Simulation summary

Co2(OH)3Cl in C2/m; r²SCAN+U; incompressibility 60 GPa
Ag₂Au₂Ga₃ in C2/m, #12; r²SCAN; average partial charge on silver by Bader partitioning 0.11 e; average partial charge on gold by Bader partitioning -0.83 e; average partial charge on gallium by Bader partitioning 0.48 e
Y₁₂Co₅Te in Immm, #71; r²SCAN; 5p-projected electron count per Te site in the occupied bands 4.6; normalized first moment of the occupied Te 5p projected density of states about EF -4.37 eV
La₆Sb₂AsSe₃ in C2/m, #12; r²SCAN+rVV10; incompressibility 67 GPa
Au4Bi in Imma; r²SCAN; theoretical band gap Eg 0.00 eV
La₃Pt₄Zn₇ in C2/m, #12; r²SCAN; imaginary part of the interband dielectric function at 0.5 eV 100; imaginary part of the interband dielectric function at 0.75 eV 58; imaginary part of the interband dielectric function at 1 eV 41; imaginary part of the interband dielectric function at 1.25 eV 31; imaginary part of the interband dielectric function at 1.5 eV 25; imaginary part of the interband dielectric function at 2 eV 18
CaCu₅Ga₂ in Immm, #71; r²SCAN; volume 15.4 Å3/atom
Sr₂MgIr₃Ga₄ in P4̄m2, #115; r²SCAN; bandwidth of hyperbolic dispersion 0.00 eV; mean interband ε″ (800–2500 nm) 44
SrIrGaAl3 in Pmma; r²SCAN; mean interband ε″ (800–2500 nm) 11
Hf₃ZrBi₂P₂ in P3m1, #156; r²SCAN; incompressibility 118 GPa
TlCrSnCl₆ in P312, #149; HSE; theoretical band gap Eg 2.52 eV
Mn3CrS8 in R-3m; r²SCAN+rVV10; average partial charge on manganese by Bader partitioning 1.31 e; average partial charge on chromium by Bader partitioning 1.37 e; average partial charge on sulfur by Bader partitioning -0.66 e
Ti₂CrRu in P4/mmm, #123; r²SCAN; CIE L* 79; CIE a* 3; CIE 1976 b* coordinate -1; CIELAB chroma 3
Ti₃NbCo₂ in P4/mmm, #123; r²SCAN; incompressibility 152 GPa
Fr₂KCdF₆ in Fm3̄m, #225; r²SCAN; volume 20.6 Å3/atom
TiW(PO₄)₃ in R3c, #161; r²SCAN+U; electron eff. mass (ab plane) 11 m_e; electron effective mass me* along the c direction 5.2 m_e
TiRhGa₃ in Pm3̄m, #221; r²SCAN; formation enthalpy -0.54 eV/atom
ZrTa₂Sn in Cmcm, #63; r²SCAN; ⟨V_Bader⟩(Zr) 17.0 Å3; ⟨V_Bader⟩(Ta) 18.6 Å3; ⟨V_Bader⟩(Sn) 27.7 Å3
CsU₂O₆ in Imma, #74; r²SCAN+U; electron density-of-states effective mass 23 m_e; Nc at 300 K 2.8e+21 per cm³; separation between the lowest conduction band and the next one of the same spin 0.00 eV; valence band DOS mass 33 m_e; hole effective density of states (Nv) at 300 K 4.7e+21 per cm³; spacing between the uppermost valence band and the next one of like spin 1.11 eV
BaCaCuTe₃ in Cmcm, #63; r²SCAN+rVV10; imaginary part of the interband dielectric function at 0.5 eV 20; imaginary part of the interband dielectric function at 0.75 eV 15; imaginary part of the interband dielectric function at 1 eV 8.6; imaginary part of the interband dielectric function at 1.25 eV 3.1; imaginary part of the interband dielectric function at 1.5 eV 1.9; imaginary part of the interband dielectric function at 2 eV 0.45
Mn₂F₇ in C2/c, #15; r²SCAN+U+rVV10; theoretical minimum direct band gap 0.26 eV
BaAsN in C2/m; r²SCAN+rVV10; reflectivity for light of wavelength 450 nm 21 %; reflectivity for light of wavelength 550 nm 21 %; reflectivity for light of wavelength 633 nm 33 %; reflectivity for light of wavelength 650 nm 33 %
Ag₃PdCl₇ in Cm, #8; r²SCAN + SOC; hole-band spin splitting 89 meV; conduction-electron spin splitting 0.00 meV; CB spin-splitting coefficient α 0.08 eV Å
La₄GeSe₃ in I4/mmm, #139; r²SCAN+rVV10; ⟨V_Bader⟩(La) 23.6 Å3; ⟨V_Bader⟩(Ge) 36.5 Å3; ⟨V_Bader⟩(Se) 33.2 Å3
Ra₄PoI₅ in Immm, #71; r²SCAN+rVV10; real dielectric function ε1(633 nm) 2.9; Im(ε) at 633 nm 0.33
C₁₈H₁₈ClNOS in P1̄, #2; r²SCAN+rVV10; nearest-neighbour bond length d(C–H) 1.08 angstrom; nearest-neighbour bond length d(C–O) 1.24 angstrom; nearest-neighbour bond length d(C–N) 1.32 angstrom; dNN(C–C) 1.39 angstrom; nearest-neighbour bond length d(C–Cl) 1.74 angstrom; nearest-neighbour bond length d(C–S) 1.76 angstrom
Ca₅Al₂Sn₅ in C2/m, #12; r²SCAN; mean interband ε″ (800–2500 nm) 32
La₂(CN₂)₃ in C2/m, #12; r²SCAN; effective mass of electrons 0.95 m_e
K₃CdBr₅ in I4/mcm, #140; r²SCAN + SOC; hole-band spin splitting 0.00 meV; coefficient α of the SOC-induced valence-band spin splitting 0.00 eV Å; conduction-electron spin splitting 0.00 meV; CB spin-splitting coefficient α 0.00 eV Å
Ti₂PbC in P6₃/mmc, #194; r²SCAN; incompressibility 129 GPa
Y₃Ni₄Zn₇ in C2/m, #12; r²SCAN; volume 16.1 Å3/atom
Ba11Nb6S28 in P1; r²SCAN+rVV10; energy spacing of the two uppermost valence bands 0.05 eV